* single Ag adatom on suspended graphene containing a divacancy with its 4 edge atoms alternately replaced by N and O: r2SCAN+rVV10 (remark: not checked against measurements) ΔE‡ for passage through the sheet, relative to the landing site 1.31 eV
* one Mo atom on free-standing single-layer trigonal-prismatic (1H) MoS₂ with one top-face S vacancy, at 4% biaxial tensile strain: r2SCAN+rVV10 (remark: not checked against measurements; the top is a crossing of two electronic states; a lower path may be missing; a trap on the path costs more to leave; leaving the opening costs more) crossing barrier from the upper face to the lower face, with the landed adatom as initial state 1.89 eV, through-sheet diffusion barrier from below, starting at the landing site 2.14 eV
* one Bi atom on free-standing monolayer GaSe with one Se vacancy in the upper face: RPBE on r2SCAN+rVV10 geometries (remark: not checked against measurements; may not be converged) crossing barrier from the upper face to the lower face, with the landed adatom as initial state 2.98 eV, through-sheet diffusion barrier from below, starting at the landing site 1.09 eV
* one Fe atom on free-standing monolayer 1H-MoS2 with a 21.8° tilt boundary of pentagons and heptagons, with Mo-Mo bonds: RPBE on r2SCAN+rVV10 geometries (remark: not checked against measurements; leaving the opening costs more) ΔE‡ for passage through the sheet, relative to the landing site 0.91 eV